{"formula": "HfZr₂C₃", "sg": "P-3m1, #164", "xc": "DFT-r2SCAN", "shear modulus [GPa]": 179, "Young's modulus [GPa]": 428}
{"formula": "Pd₈Si₂P", "sg": "C2/m, #12", "xc": "DFT-r2SCAN", "formation energy [eV/atom]": -0.58}
{"formula": "Pd₄Cu₃Ga₂", "sg": "P-3m1, #164", "xc": "DFT-r2SCAN", "formation energy [eV/atom]": -0.41}
{"formula": "Sr₃Rh₂Sn₂", "sg": "Pbcm, #57", "xc": "DFT-r2SCAN", "shear modulus [GPa]": 28, "Young's modulus [GPa]": 71}
{"formula": "NaAgCl₄", "sg": "P2₁/c, #14", "xc": "DFT-HSE06", "calculated band gap [eV]": 1.89}
{"formula": "HfV₂Al₄", "sg": "I4/mmm, #139", "xc": "DFT-r2SCAN", "bulk modulus [GPa]": 126}
{"formula": "Sc₅Si₄ (121)", "sg": "Pnma, #62", "xc": "DFT-r2SCAN", "surface energy [J/m2]": 1.49}
{"formula": "InSn₂As", "sg": "I-42d, #122", "xc": "r2SCAN+rVV10", "formation energy [eV/atom]": -0.01}